First-principles data

With r2SCAN+rVV10, we obtain for a surface O atom (bonded to 2 Ga; 0.4 Å below the surface's top heavy atom) of bare amorphous InGaZnO₄ substrate (remark: one small patch, and a learned potential made the glass) a minimum O–Ga bond length of 1.81 angstrom and a longest O–Ga bond length of 1.82 angstrom.